Q: What does diffusion Monte Carlo on cohesion (with LDA's fixed nodes) give for KAs4O6(N3) in P6/mmm?
A: The E_coh (DMC) is 4.09 eV per atom.

Task: estimate the diffusion Monte Carlo on cohesion (with LDA's fixed nodes) result for Ca2H3Br in P-3m1.
Answer: E_coh (DMC) 3.11 eV per atom

Task: estimate the diffusion Monte Carlo on cohesion (with LDA's fixed nodes) result for Ba3CaP2Cl2 in Cm.
Answer: E_coh (DMC) 4.08 eV per atom

Task: estimate the diffusion Monte Carlo on cohesion (with LDA's fixed nodes) result for NaAl3Si3O11 in P21/c.
Answer: E_coh (DMC) 6.25 eV per atom